LDA run on Ti4MoCu3 (P4/mmm) finished: computed band gap = 0.00 eV